First-principles data

Formula  Symmetry  Method  Tuned short-range Fock exchange fraction α [%]  Wannier spread Ω of the orbital used for tuning [Å²]
SnS2 (tin disulfide)  R-3m, No. 166  an optimally tuned hybrid (PBE-based)  22.3  2.37
Cu2MgSiSe2S2  C2, No. 5  an optimally tuned hybrid (PBE-based)  25.7  3.57
kyawthuite (bismuth antimonate)  -  an optimally tuned hybrid (PBE-based)  23.3  0.99
zinc-blende MgSe  F-43m  an optimally tuned hybrid (PBE-based)  43.5  2.16
Ag3PS4 (silver thiophosphate)  Pmn2_1, No. 31  an optimally tuned hybrid (PBE-based)  27.7  3.15
SrSeO4  P21/c  an optimally tuned hybrid (PBE-based)  31.3  1.71
AsSe2  C2, No. 5  an optimally tuned hybrid (PBE-based)  28.8  2.38
Cu3TaTe4  P-43m  an optimally tuned hybrid (PBE-based)  25.3  3.52
CaCu2S2 (calcium copper sulfide)  P-3m1, No. 164  an optimally tuned hybrid (PBE-based)  25.7  2.46
ZrSnSe4 (zirconium tin selenide)  Imm2, No. 44  an optimally tuned hybrid (PBE-based)  24.8  5.82
Y2BeO4  Pnma  an optimally tuned hybrid (PBE-based)  27.9  1.21
TlCaPO4·6H2O  Pmn2_1, No. 31  an optimally tuned hybrid (PBE-based)  33.4  2.91
CsAs5S8  Cm, No. 8  an optimally tuned hybrid (PBE-based)  22.0  2.28
SrSn3S4 (strontium tin sulfide)  Pm, No. 6  an optimally tuned hybrid (PBE-based)  32.5  2.20
Cd3Te2Se  Cc, No. 9  an optimally tuned hybrid (PBE-based)  35.1  3.38
MgSbF5  P2_1/c, No. 14  an optimally tuned hybrid (PBE-based)  47.1  4.59
RbKSn2O3 (rubidium potassium tin oxide)  R-3m, No. 166  an optimally tuned hybrid (PBE-based)  39.4  4.13
HgAs2O6  P-31m, No. 162  an optimally tuned hybrid (PBE-based)  24.4  0.85
beta-gallium(III) selenide  -  an optimally tuned hybrid (PBE-based)  32.7  2.47
BeGeSb2  I-42d, No. 122  an optimally tuned hybrid (PBE-based)  24.4  3.92
MgCdGe2As4  I-4  an optimally tuned hybrid (PBE-based)  24.5  3.77
Al5As3S3  Pmm2, No. 25  an optimally tuned hybrid (PBE-based)  31.0  2.90
Ruddlesden-Popper strontium orthotitanate  -  an optimally tuned hybrid (PBE-based)  23.2  1.35
CaMg2As2 (calcium magnesium arsenide)  P-3m1, No. 164  an optimally tuned hybrid (PBE-based)  30.6  3.22
As2Te2Se  R-3m, No. 166  an optimally tuned hybrid (PBE-based)  16.3  4.74
Hf3GeO8  I-42m  an optimally tuned hybrid (PBE-based)  26.5  1.14
AgPt2Se2S2  P2/m, No. 10  an optimally tuned hybrid (PBE-based)  22.8  2.58
magnesium metagermanate ilmenite  -  an optimally tuned hybrid (PBE-based)  28.8  0.85
Bi4Ta2O11 (bismuth tantalum oxide)  P-1, No. 2  an optimally tuned hybrid (PBE-based)  22.0  1.15
Zr3SnO8 (zirconium tin oxide)  I-42m, No. 121  an optimally tuned hybrid (PBE-based)  23.7  1.54
AgGaSnSe4 (silver gallium tin selenide)  I-4, No. 82  an optimally tuned hybrid (PBE-based)  29.1  2.58
ZnBeTe2 (zinc beryllium telluride)  P-4m2, No. 115  an optimally tuned hybrid (PBE-based)  34.5  3.24